Computed values

NbCuAl (I4mm) / MS1 / DOS within ~0.2 eV of EF 0.410 states/eV per atom / average electron speed at the Fermi level 5.003 10⁵ m/s
LaY2Sc2(100) (P4/mbm), 9.1 Å thin film / HSE06 / DOS within ~0.2 eV of EF 1.114 states/eV per atom
LaYAl2(110) (P4/mmm), 10.3 Å thin film / vdW-DF3-opt1 / DOS within ~0.2 eV of EF 0.668 states/eV per atom
Mg3TiNi4 (P4/mmm) / HISS / DOS within ~0.2 eV of EF 0.340 states/eV per atom
CaLa4Ag5 (P4/mmm), (110) surface, 10.5 Å film / HSE06 / DOS within ~0.2 eV of EF 0.754 states/eV per atom
Nb6FeAs2 (P-62m), (10-10) surface, 6.1 Å film / HSE06 / DOS within ~0.2 eV of EF 0.616 states/eV per atom
NiAgCu2(11-20) (R-3m), 7.9 Å thin film / PBEsol / DOS within ~0.2 eV of EF 0.613 states/eV per atom / spin polarisation in the vicinity of the Fermi level -23.50 % / largest local magnetic moment (spin contribution) 0.418 μB
L12 AgCu3 (Pm-3m) / TM / DOS within ~0.2 eV of EF 0.313 states/eV per atom